Simulation summary

α-quartz SiO2(0001) with 9.7 geminal silanols per nm², etch step (*O)SiF3 + COF2(g) → *OCOF + SiF4(g) (COF2 breaking the last Si-O back bond; once the site has reacted with 1 HF), 1.44 nm² cell
functional: rev-vdW-DF2//r²SCAN+rVV10
remark: not checked against measurements
adsorption energy E_ads before reaction (negative = exothermic): -0.21 eV
overall reaction energy (isolated reactants to isolated products): -0.37 eV
ΔE_rxn from isolated reactants to adsorbed products (before desorption): -0.06 eV

clean Si(001)-2×1 with +1.5% in-plane biaxial strain, reaction PH3(g) → PH2* + H* (dissociative adsorption) at the two atoms of one dimer (bare Si and bare Si), lateral cell area of 2.44 nm²
functional: HSE06-D3(BJ)//r²SCAN+rVV10
remark: not checked against measurements
E_ads before reaction (negative = bound): -1.41 eV
reaction energy with the separated reactants as the zero of energy, to the product: -2.45 eV

H:Si(001)-2×1, reaction GeCl2(g) + H* → GeHCl2* (insertion in a surface bond) at a surface Ge atom next to Ge, lateral cell size 2.36 nm²
functional: HSE06-D3(BJ)//r²SCAN+rVV10
remark: not checked against measurements
adsorption energy E_ads of the reactant (negative = exothermic): -0.77 eV
E_rxn of the product vs. separated reactants: -1.29 eV